hybrid DFT (HSE06) predicts that PbHgSSe in P3m1 has a theoretical maximum gap around the Fermi energy of 1.412 eV and a theoretical highest occupied to lowest unoccupied eigenvalue gap of 1.412 eV.